Calculations on Tl2MnPdBr6 (C2/m) with r²SCAN+U+rVV10 yield a formation enthalpy of -0.87 eV/atom. Calculations on Au$_{4}$Zn$_{3}$Ga (I4/mmm) with DFT-r2SCAN yield a formation enthalpy of -0.17 eV/atom. With r²SCAN+rVV10, we obtain for Ba$_{6}$BiSb$_{2}$I$_{3}$ (C2/m) a formation enthalpy of -1.64 eV/atom. Calculations on Cs$_{6}$PaO$_{6}$ (R$\bar{3}$) with r²SCAN+rVV10 yield a formation enthalpy of -2.10 eV/atom. Calculations on C$_{24}$H$_{32}$N$_{6}$O$_{2}$S$_{4}$ (P$\bar{1}$) with r²SCAN+rVV10 yield a formation enthalpy of -0.09 eV/atom. Calculations on La$_{2}$InSn$_{5}$ (Pbam) with DFT-r2SCAN yield a formation enthalpy of -0.58 eV/atom. With r²SCAN+rVV10, we obtain for C$_{11}$H$_{15}$ClN$_{4}$ (P2$_{1}$) a formation enthalpy of -0.09 eV/atom. Calculations on Ca3UN4 (P2/c) with DFT-r2SCAN yield a formation enthalpy of -1.51 eV/atom. Calculations on TiCrGe (P$\bar{6}$2m) with DFT-r2SCAN yield a formation enthalpy of -0.44 eV/atom. With DFT-r2SCAN, we obtain for Ba2AuSn2 (C2/m) a formation enthalpy of -0.79 eV/atom. Calculations on Ba2Sn3Ge2 (C2/m) with DFT-r2SCAN yield a formation enthalpy of -0.50 eV/atom. With DFT-r2SCAN, we obtain for Zr2W3Si4 (Pnma) a formation enthalpy of -0.57 eV/atom. Calculations on Ca$_{8}$Pd$_{2}$Al (C2/m) with DFT-r2SCAN yield a formation enthalpy of -0.30 eV/atom. Calculations on Y$_{6}$Pt$_{2}$Zn (Immm) with DFT-r2SCAN yield a formation enthalpy of -0.72 eV/atom. With DFT-r2SCAN, we obtain for YAgAu$_{2}$Ga$_{2}$ (P$\bar{3}$m1) a formation enthalpy of -0.53 eV/atom. With DFT-r2SCAN, we obtain for Ca$_{2}$CuSi$_{2}$ (C2/m) a formation enthalpy of -0.50 eV/atom. With DFT-r2SCAN, we obtain for W$_{2}$Cr (I4/mmm) a formation enthalpy of 0.15 eV/atom. With DFT-r2SCAN, we obtain for Zr$_{2}$InSb$_{2}$ (P4/mbm) a formation enthalpy of -0.56 eV/atom. Calculations on Na$_{2}$CaTeS$_{4}$ (Imma) with DFT-r2SCAN yield a formation enthalpy of -1.15 eV/atom. Calculations on Y$_{2}$CoIrSi$_{4}$ (Amm2) with DFT-r2SCAN yield a formation enthalpy of -0.87 eV/atom. With DFT-r2SCAN, we obtain for NbRuB (Pmma) a formation enthalpy of -0.63 eV/atom. Calculations on V$_{12}$GaAl$_{3}$ (Pmmm) with DFT-r2SCAN yield a formation enthalpy of -0.20 eV/atom. With DFT-r2SCAN, we obtain for Sr$_{6}$CaMg$_{5}$ (Cmmm) a formation enthalpy of -0.02 eV/atom. With DFT-r2SCAN, we obtain for Ba$_{3}$Rh$_{4}$Ge$_{16}$ (I4/mmm) a formation enthalpy of -0.41 eV/atom.